DFT results

formula; symmetry; theory; remark; result
Ra2SiO4; P-3m1; r2SCAN meta-GGA; the crystal is unstable; energy release (−ΔE) for reaction with water ice 0.23 eV per molecule
SrLa2MnO6; Cc; r2SCAN+U; -; net magnetization 0.0 μ_B/atom